Computed values

PdPt2TiSi4 (Pm) (biaxially strained by -1.5% in the (001) plane) was studied in DFT (r2SCAN), where its lattice constant a equals 5.471 Å, its lattice constant b equals 3.470 Å, its lattice constant c equals 6.313 Å, its density equals 9.100 g/cm³, its mean distance to the nearest neighbour equals 2.450 Å and its shortest distance from Si to its first shell of neighbours equals 2.410 Å.
Within DFT (PBEsol), Mg6O4SeS (P-3m1) is found to have a lattice constant a of 3.242 Å, a lattice constant c of 16.20 Å, a density of 3.612 g/cm³ and a mean distance to the nearest neighbour of 2.259 Å.
Al8PtCo2Fe (P4/mmm) (external pressure of 4 GPa) was studied in DFT (PBEsol), where its lattice constant a equals 5.633 Å, its lattice constant c equals 5.638 Å, its density equals 5.426 g/cm³, its mean distance to the nearest neighbour equals 2.424 Å and its mean distance from the Pt site to its 8 nearest neighbours equals 2.518 Å.
Cr2Ti2ZrN5 (R3m) was studied in DFT (PBE), where its lattice constant a equals 3.061 Å, its lattice constant c equals 36.13 Å, its density equals 6.135 g/cm³ and its mean distance to the nearest neighbour equals 2.119 Å.